crystal  space group  method  Re ε$_r$ at 633 nm wavelength  imaginary part of the dielectric function at 633 nm
tetragonal ScPdCu  I4mm  r2SCAN meta-GGA  4.6  6.7
orthorhombic ScHfIr  Pnma  r2SCAN meta-GGA  6.3  17